Computed values

Task: estimate the HSE06 result for a neutral aluminum vacancy (V_Al) (14-fold site) in Co2PtNi2Al3 (Cmmm) (simulation box of 32 atoms).
Answer: D(E) averaged from about 0.4 eV below to about 0.4 eV above E_F 0.419 states/eV per atom

Q: What does BEEF-vdW give for ordered W0.25Mo0.75 (Pm-3n)?
A: The D(E) averaged from about 0.4 eV below to about 0.4 eV above E_F is 0.630 states/eV per atom.